## TaNbN (P3m1), (11-20) surface, 7.7 Å film
r2SCAN+SOC results
density of states within about 0.2 eV of the Fermi energy: 0.544 states/eV per atom

## ZnAuGe2 (Pmn21), (010) surface, 13.0 Å film
PBE results
density of states within about 0.2 eV of the Fermi energy: 0.332 states/eV per atom